Simulation summary

When HgMgCd4Se4Te2 in No. 25 (at 4.5 GPa) is calculated with optB88-vdW (remark: doubtful: the cell isn't fully relaxed), the theoretical smallest direct gap is 0.420 eV.

When C22H24Te4 in No. 2 is calculated with r2SCAN+rVV10, the theoretical energy band gap is 1.06 eV.

We ran HSE03 on InPt3 in No. 139 (+2.4% uniaxial deformation along [110]) and found that its theoretical energy band gap is 0.00 eV. Experiment gives unstrained InPt3 (Cu3Au type, Pm-3m) a band gap of 0 eV (a metal, no gap).

We ran DFT-LDA on PdRuTi6 in No. 200 (remark: without LO-TO splitting) and found that its top zone-centre optical mode is 304 cm^-1.

We ran GW (G0W0@PBEsol) on cyclohexasulfur (sulfur) (biaxially strained by -2.25% in the (11-20) plane, cell otherwise fixed) and found that its theoretical smallest direct gap is 3.754 eV and its median photon energy hν for optical transitions is 7.632 eV.

We ran DFT-LDA on Ni2PtRu3 in No. 51 (with the lattice vectors of Fe3PtNi2) and found that its electronic DOS in a window of about ±0.4 eV centered on the Fermi energy is 1.283 states/eV per atom.

When CoBa2B2O6 in No. 166 ((0001) in-plane biaxial strain of +3.6%) is calculated with mBEEF, the total magnetic moment per atom is 0.27 μB/atom.

We ran DFT (r2SCAN) on BaBiSe2F in P4/nmm (+1.5% uniaxial strain along [110], other dimensions held) and found that its elastic strain energy is 1.639 meV atom⁻¹ and its σ_uniaxial (tensile > 0) is 1.449 GPa.

We ran DFT (r2SCAN) on IrTiGe in No. 187 and found that its mass density is 11.57 g/cm3, its average nearest-neighbor distance is 2.586 angstrom, its cell parameter a is 4.256 angstrom, its c-axis lattice parameter is 2.863 angstrom and its d_min(Ir–any atom) is 2.457 angstrom.

When ScFe2Ga4 in I4/mmm is calculated with MACE-MPA-0 (machine-learned potential), the lowest ω_opt(Γ) (< 0 if imaginary) is 94.21 cm^-1.

We ran HSE12 on AsF3 (arsenic trifluoride) in No. 173 (at 4 GPa) and found that its theoretical energy band gap is 7.32 eV.

We ran PET-OMat-S (machine-learned potential) on Al2CuCoIr2 in No. 99 and found that its G_Hill is 100.7 GPa, its Hill Young's modulus EH is 259.2 GPa, its stiffness matrix element C11 is 295.2 GPa, its stiffness matrix element C12 is 156.3 GPa, its stiffness matrix element C13 is 156.0 GPa and its stiffness matrix element C33 is 301.6 GPa.

When Cd5Zn3S8 in No. 6 is calculated with PET-OMAD-S (machine-learned potential), the cell volume per atom is 22.5 Å^3/atom.

We ran DFT (PBEsol) on NbBiPb2O6 in No. 12 and found that its theoretical energy band gap is 1.65 eV.

When Ga2Ag3Sr in No. 191 is calculated with DFT (PBEsol), the cell volume per atom is 20.2 Å^3/atom.

When Ni5Pt6Pd in No. 71 is calculated with EAM (force field), the lowest ω_opt(Γ) (< 0 if imaginary) is 63.96 cm^-1.

We ran hybrid DFT (HSE06) on SnSe in F-43m (remark: doubtful: it includes the strain energy of another functional's geometry) and found that its energy difference ΔE with respect to the I4/mmm phase is 253.5 meV atom⁻¹.

We ran r2SCAN+SOC on Nb6ZrC2N5 in No. 44 and found that its electronic DOS in a window of about ±0.4 eV centered on the Fermi energy is 0.410 states/eV per atom.

We ran TASK on InNi4Lu2Si3 in No. 115 (remark: doubtful) and found that its extinction coefficient at 589 nm is 2.408.

We ran MACE-MPA-0 (machine-learned potential) on Ir2V3Ti3 in No. 155 and found that its stiffness matrix element C44 is 63.01 GPa, its Hill-averaged Poisson ratio is 0.336, its longitudinal wave velocity of the polycrystalline aggregate is 5.095 km s⁻¹, its transverse wave speed cT in a polycrystalline solid is 2.533 km s⁻¹ and its ΘD (elastic) is 348.8 K.

When YGe2 in P6/mmm is calculated with SCAN, the electronic DOS in a window of about ±0.2 eV centered on the Fermi energy is 0.433 states/eV per atom and the ⟨vF⟩ is 7.468 10⁵ m/s.

We ran DFT (r2SCAN) on CaVAsO6 in P312 and found that its enthalpy of formation is -2.36 eV atom⁻¹.

We ran DFT (PBEsol) on MoMgSe4 in No. 13 and found that its enthalpy of formation is -0.44 eV atom⁻¹.

When Ga4B3As7 in No. 160 is calculated with DFT-LDA, the theoretical smallest direct gap is 0.307 eV.

When Ir21B6Sn2 in No. 225 (at 10 GPa) is calculated with DFT (PBEsol), the cell volume per atom is 12.6 Å^3/atom.

When SnCd6SiNF in No. 216 is calculated with DFT (PBEsol) (remark: without LO-TO splitting), the top zone-centre optical mode is 346 cm^-1.

When FeSi in Pm-3m (+1% biaxial strain in the (111) plane) is calculated with hybrid DFT (HSE06) (remark: doubtful: the k-mesh, or the interpolation on it, may be too coarse), the electronic DOS in a window of about ±0.2 eV centered on the Fermi energy is 0.048 states/eV per atom.

When C4H3N3 in No. 7 is calculated with DFT-LDA (remark: doubtful: it includes the strain energy of another functional's geometry), the enthalpy of formation is -0.08 eV atom⁻¹.

When Ni3IrV4 in No. 166 (at 4.5 GPa) is calculated with DFT (PBEsol), the total magnetic moment per atom is 0.13 μB/atom.

We ran DFT (PBEsol) on CoCrMn14 in No. 123 (at 12 GPa) and found that its electronic DOS in a window of about ±0.4 eV centered on the Fermi energy is 1.367 states/eV per atom.

When Al4GaRhSc in No. 123 is calculated with DFT (PBEsol), the bulk modulus B is 107 GPa.

We ran DFT (r2SCAN) on Sn2SiGe2 in R3m (+2.4% biaxial strain in the (0001) plane) and found that its theoretical energy band gap is 0.00 eV.